AgSn4Se8 (R-3m) | r2SCAN+rVV10 | enthalpy of formation: -0.41 eV/atom